DFT results

r²SCAN predicts that ScIn3N4 [Pm-3m] has a V/N of 12.4 Å3/atom.

GGA-PBE gives an Au_{Cd} center in defect chalcopyrite Al₂CdTe₄ (1 out of 5) (remark: doubtful) a net magnetic moment of the simulation cell (spin only) of 0.239 μ_B and a largest atomic spin magnetic moment of 0.030 μ_B.